Computed values

When the Σ5 (310)[001] symmetric tilt coincidence-site-lattice boundary in CsCl-type RhAl with Ge occupying the Al site (substitutional at the most open Al site, one solute per 0.84 nm²) is calculated with r²SCAN (remark: not checked against measurements), the solute binding energy relative to a substitutional site in bulk RhAl, negative if bound is -0.70 eV.
When Mo-for-Rh substitution at the coincidence-site-lattice interface of RhAl(110) with O-terminated α-quartz SiO$_2$(0001) (area per solute 1.25 nm², supercell with 10:6 surface cells, rotation angle 0°, in-plane strains in SiO$_2$ of 0.9% and -1.1%) is calculated with GGA-PBEsol (remark: not checked against measurements; an idealized interface, with no sites tried inside the SiO2; the partner has distorted), the energy change on moving the solute from a substitutional site in bulk RhAl to the most stable segregation site is -1.95 eV.